First-principles data

formula & space group & theory & density [g/cm3] & average nearest-neighbor distance ⟨d$_{NN}$⟩ [angstrom] & lattice parameter a [angstrom] & cell parameter along the c axis [angstrom] & ⟨d$_{NN}$⟩ (Pd site, 12-fold coordination) [angstrom] \\
\hline
PdAu & P$\bar{3}$m1, #164 & r2SCAN & 15.46 & 2.805 & 2.824 & 9.435 & 2.821 \\